Calculated properties

| crystal | case | functional | remark | F 1s BE (vs. E_vac of the adsorbate-free surface, one-point calibration to experiment) [eV] |
|---|---|---|---|---|
| AlN(0001) surface with three F atoms per four surface Al atoms | surface F atom (bonded to Al, and to In of the adsorbate; 0.1 Å below the adsorbate-free surface's top heavy atom) beside intact adsorbed InMe3, adsorbate coverage of 1.00 per nm² | r2SCAN ΔSCF on r2SCAN+rVV10 geometries | its lab check passed, but had no case like this; the slab has an unscreened polarization field; partly dissociated, with a bond stretched by over 18%; the slab's own field lowers the top's lines by roughly 0.55 eV against the substrate's; at best metastable, as a reacted form is lower; a bond of the surface opens | 692.22 |